Simulation summary

1. CsLiPb2 [Fd-3m]: DFT (r2SCAN) ρ 5.80 g/cm3, decomposition energy (negative if stable) 27 meV per atom, crystal binding energy relative to isolated atoms 2.33 eV atom⁻¹
2. CsCd2Se3 [C2]: r2SCAN+rVV10 ρ 5.01 g/cm3, crystal binding energy relative to isolated atoms 2.79 eV atom⁻¹
3. anti-K2NiF4-type Ca4Sb2O: r2SCAN+rVV10 ρ 3.95 g/cm3, decomposition energy (negative if stable) -84 meV per atom, crystal binding energy relative to isolated atoms 4.35 eV atom⁻¹
4. MgTi6Al [P-6m2]: DFT (PBE) ρ 4.05 g/cm3, decomposition energy (negative if stable) 77 meV per atom, crystal binding energy relative to isolated atoms 4.64 eV atom⁻¹, total DOS at the Fermi energy 1.37 per eV per atom
5. K3NaFeCl6 [C2/m]: r2SCAN+U+rVV10 ρ 1.54 g/cm3, decomposition energy (negative if stable) 125 meV per atom [expt.: K3NaFeCl6 (rinneite, R-3c): density 2.35 g/cm³ (specific gravity)]
6. Li3FeF6 [C2/m]: r2SCAN+U ρ 3.02 g/cm3
7. vacancy-ordered double perovskite rubidium chloroplatinate: DFT (PBE) ρ 3.58 g/cm3, decomposition energy (negative if stable) -150 meV per atom, crystal binding energy relative to isolated atoms 3.02 eV atom⁻¹ [expt.: density 3.94 g/cm³ (290.65 K)]
8. BaReO3 [P63/mmc]: DFT (r2SCAN) ρ 8.90 g/cm3, decomposition energy (negative if stable) 45 meV per atom, crystal binding energy relative to isolated atoms 5.88 eV atom⁻¹
9. TeS7Cl2 [Cm]: r2SCAN+D4 ρ 2.31 g/cm3, decomposition energy (negative if stable) 34 meV per atom
10. Na2La3PS4 [R-3m]: DFT (r2SCAN) ρ 3.88 g/cm3, decomposition energy (negative if stable) 29 meV per atom, crystal binding energy relative to isolated atoms 4.96 eV atom⁻¹
11. plumbic chloride [P-6m2]: DFT (PBE) ρ 3.12 g/cm3, decomposition energy (negative if stable) 61 meV per atom, crystal binding energy relative to isolated atoms 2.40 eV atom⁻¹
12. Sr3Pt2Sn3 [P-62m]: DFT (r2SCAN) ρ 7.00 g/cm3, crystal binding energy relative to isolated atoms 4.07 eV atom⁻¹, total DOS at the Fermi energy 0.596 per eV per atom
13. CsIr2GeSi [I4mm]: DFT (r2SCAN) ρ 8.33 g/cm3, crystal binding energy relative to isolated atoms 5.11 eV atom⁻¹, total DOS at the Fermi energy 0.51 per eV per atom
14. LiSn2P2 [R-3m]: rev-vdW-DF2 ρ 4.64 g/cm3, decomposition energy (negative if stable) 7 meV per atom, total DOS at the Fermi energy 0.32 per eV per atom
15. Mn5O8 [R-3m]: r2SCAN+U ρ 4.70 g/cm3 [expt.: Mn5O8 (monoclinic, C2/m): density 4.85 g/cm³ (293 K)]
16. Ca2Y2S5 [C2/m]: DFT (PBE) ρ 3.04 g/cm3, decomposition energy (negative if stable) 3 meV per atom, crystal binding energy relative to isolated atoms 5.20 eV atom⁻¹